DFT results

Compound & Case & Theory & Remark & log10(A / s⁻¹) for the reaction from the adsorbed state at 250 °C & log10[k(250 °C)/s⁻¹] for the adsorbed precursor state reacting \\
\hline
clean Co(0001) surface & reaction Ru(tmm)(CO)3 → Ru(tmm)(CO)2* + CO* (Ru(tmm)(CO)3 = tricarbonyl(trimethylenemethane)ruthenium) at a full inhibitor layer of ethanol (bound by EtOH → C2H5O* + ½ H2; 5.4 per nm²), less one molecule per cell,, 1.47 nm² cell, gas at 10 Pa & transition-state theory on r2SCAN+rVV10 & not checked against measurements; from a constrained structure, not a true saddle; the reference layer relaxed to a lower form; the top may be a constrained point on the way into the layer; with estimated vibrations & 12.8 & 3.9 \\